First-principles data

DFT (r2SCAN) gives the neutral Pt vacancy (site 2 of 4) in monoclinic Ti2PtNiGe2 (Pm) (48-atom cell, from the pure elements) an E_f of 2.98 eV.

DFT (r2SCAN) gives monoclinic Al3InAsSb3 (Cm) an enthalpy of formation of -0.32 eV/atom.

DFT (r2SCAN) predicts that the neutral Sn vacancy in orthorhombic SnSi3Ge4 (Fmm2) (32-atom cell, from the pure elements) has an E_f of 2.90 eV.

r2SCAN+D3(BJ) predicts that orthorhombic NbTe5 (Cmcm) has a V/N of 31.6 Å³ per atom.

DFT (r2SCAN) gives Sr4Ca3Au2 (C2/m) a lattice parameter a of 18.57 Å, a b of 4.187 Å, a length of lattice vector c of 10.18 Å, a calculated density of 3.998 g/cm^3, an average nearest-neighbor distance ⟨d_NN⟩ of 3.293 Å and an angle β between the conventional lattice vectors a and c of 114.8 °.

DFT (PBEsol) gives the (11-20) face of trigonal Sr6Pt2Au (P-31m) (3.7 Å film) an E_surf of 0.67 J m⁻².

MS1 predicts that a Si-for-Al substitution in monoclinic CaAu8Al4 (C2/m) (1 in 8) has a density of states N(E) averaged over approximately E_F ± 0.4 eV of 0.300 states/eV per atom.

DFT (PBEsol) predicts that cubic ZnCr2Te4 (Fd-3m) has a density of states N(E) averaged over approximately E_F ± 0.4 eV of 0.233 states/eV per atom, a spin polarization around the Fermi energy of 51.43 % and a largest local magnetic moment (spin contribution) of 3.008 μ_B.

hybrid DFT (HSE06) gives a Br-for-Te substitution in tetragonal Co2AuTe4 (I4_1/amd) (1 in 16) a density of states N(E) averaged over approximately E_F ± 0.4 eV of 0.216 states/eV per atom.

hybrid DFT (HSE06) predicts that a film with its surfaces parallel to the (001) planes of MgZr (about 10 Å thick ({100} on the underlying cubic axes)) has an E_vac − E_F of 3.44 eV.

DFT (PBEsol) gives monoclinic CrPd3Au (C2/c) (remark: not the ground state) a V/N of 14.8 Å³ per atom.

DFT (r2SCAN) gives neutral antisite vanadium on the Ir sublattice (site 1 of 2) in hexagonal VCrIr6 (P-6m2) (24-atom cell) a density of states N(E) averaged over approximately E_F ± 0.4 eV of 0.691 states/eV per atom.